Calculated properties

| Formula | System | Theory | Result |
|---|---|---|---|
| polar orthorhombic (Pca21) Hf0.5Zr0.5O2 with Mg on 6.25% of the cation sites and compensating vacancies on 3.12% of the O sites | coherent with the (111) plane of the polar phase at -2% biaxial strain, in its own most stable orientation, one SQS supercell (Hf15Zr15Mg2O62) | r2SCAN+rVV10 | Bader charge of Mg (average) 1.77 e; Bader charge of Hf (average) 2.72 e; Bader charge of Zr (average) 2.68 e; Bader charge of O (average) -1.36 e |
| polar orthorhombic (Pca21) HfO2 with Mg on 6.25% of the cation sites and compensating vacancies on 3.12% of the O sites | (111) layer biaxially strained by -2%, one Hf30Mg2O62 quasirandom cell, no configurational averaging | r2SCAN+rVV10 | Bader charge of Mg (average) 1.77 e; Bader charge of Hf (average) 2.72 e; Bader charge of O (average) -1.37 e |